At the r²SCAN+rVV10 level, a polar o-phase (Pca21) ZrO₂ (010) film with 6 layers of metal ions and vacuum on both sides (c as the polar axis, 1 O removed from each side per 27 Å² cell, 2 F added for every O removed) (remark: not checked against measurements) shows an E_surf (mean of both faces, relative to the crystal and free HF and H2O at 0 K) of 0.50 J/m2, a formation energy relative to bulk monoclinic P21/c and gas-phase HF and H₂O at 0 K of 173.9 meV per cation, an energy of the uncleaved crystal above the bulk monoclinic phase (space group P21/c) of 34.8 meV per cation, an E(products) − E(reactants) per O replaced by 2 F when the clean slab reacts with HF and liberates H₂O of -2.668 eV, an unsigned vacuum potential jump ΔV_vac between opposite faces of 0.00 eV and an ionization potential change ΔI compared with the bare slab (bulk valence band top to vacuum level, both faces averaged) of 1.21 eV.